## Cs2SrSnI6 in Pmn2_1
r²SCAN results
density: 4.12 g/cm3
formation energy with respect to competing phases: 24 meV/atom
cohesive energy: 2.87 eV atom⁻¹

## Ca3In3O4 in P-3m1, no spin
r²SCAN results
density: 5.24 g/cm3
cohesive energy: 4.61 eV atom⁻¹
electronic density of states at the Fermi level N(EF): 0.109 per eV per atom

## CaCu3MnTc3O12 in R-3
r²SCAN+U+rVV10 results
density: 6.29 g/cm3
formation energy with respect to competing phases: 8 meV/atom
electronic density of states at the Fermi level N(EF): 0.09 per eV per atom

## Cs2Cm2O5 in C2/m
r²SCAN results
density: 7.39 g/cm3
formation energy with respect to competing phases: 44 meV/atom
cohesive energy: 4.99 eV atom⁻¹
electronic density of states at the Fermi level N(EF): 0.27 per eV per atom